First-principles data

| compound | space group | system | theory | remark | principal ¹⁷O hyperfine value (smallest in size) [MHz] | principal ¹⁷O hyperfine value (middle in size) [MHz] | principal ¹⁷O hyperfine value (largest in size) [MHz] | core-polarization part of the isotropic ¹⁷O hyperfine coupling [MHz] |
|---|---|---|---|---|---|---|---|---|
| alpha-quartz SiO2 | - | P_Si–As_Si complex, charge +1, spin 1/2, about C1 symmetry, nucleus: O with 1 Si at 1.64 Å and 1 As at 1.72 Å, 1.72 Å from the atom with the most spin | hybrid DFT (HSE06) | this charge is never the stable one | -58.2 | -58.6 | -80.5 | 3.95 |
| monoclinic HfO2 | P21/c | point defect Fe_Hf, charge -1, spin 5/2, about C1 symmetry, nucleus: O with 3 Hf at 2.11 to 2.23 Å and 1 Fe at 2.20 Å, 2.2 Å from the atom with the most spin | hybrid DFT (HSE06) | - | -4.65 | -5.29 | -12.7 | 1.89 |